Calculated properties

| Crystal | Space group | Functional | States at the Fermi level [per eV per atom] |
|---|---|---|---|
| Al₂Ba₃SiSn | Imm2 | r2SCAN | 0.36 |
| Al₅CoTa | P4/mmm | r2SCAN | 0.43 |
| Ba2Au3ZnBi4 | P-4m2 | r2SCAN+rVV10 | 0.21 |
| In₈Pd₄Sr | I4/mmm | r2SCAN | 0.35 |
| Al₃Sr₃Zn₂ | Cmcm | r2SCAN | 0.56 |
| Pd₆SnTa | P4/mmm | r2SCAN | 0.43 |
| MgRuCuGa | F-43m | r2SCAN | 0.41 |
| FeMn₃W₂ | P6₃/mmc | r2SCAN | 0.58 |
| In₃MgY₄ | I4/mmm | r2SCAN | 0.53 |
| IrRh₂Ti₃ | P4/mmm | r2SCAN | 0.72 |
| Al₂PtZr₆ | P-62m | r2SCAN | 0.97 |
| CeHO | P4/nmm | r2SCAN | 0.13 |
| Au₂IrLa₅N | Cmc2₁ | r2SCAN | 0.70 |
| Al₂Nb | Cmcm | r2SCAN | 0.30 |
| FeIrO₆Sn | P-31c | r2SCAN+U | 0.25 |
| CuSc₃Sn₃ | C2/m | r2SCAN | 0.58 |
| HfTaC | Pnma | r2SCAN | 0.46 |
| full-Heusler Co₂HfSi | - | r2SCAN | 0.17 |
| F₄Fr₂Yb | I4/mmm | r2SCAN | 0.55 |
| NbSi₆V₂ | C222 | r2SCAN | 0.50 |
| In₃MgSn | P2₁/c | r2SCAN | 0.40 |
| Al₂RhV₂ | I4/mmm | r2SCAN | 0.51 |
| AgLa₅Ru | C2/c | r2SCAN | 0.91 |
| Ba₅LaPt₄ | C2/m | r2SCAN | 0.51 |
| Ba₅BiGa₅ | P-6m2 | r2SCAN | 0.23 |
| Ag₂BrF₂ | Immm | r2SCAN | 0.49 |
| CuPtY₂ | Pmc2₁ | r2SCAN | 0.59 |
| Co4Ni15Al | P4/mmm | r2SCAN | 0.93 |
| HfSb₂Zr₂ | P4/mbm | r2SCAN | 0.44 |
| V3Te4 | C2/m | r2SCAN | 0.61 |
| IrRuY₂Zn | Imm2 | r2SCAN | 0.59 |
| Ni₂Pt₈Ti | C2/m | r2SCAN | 0.90 |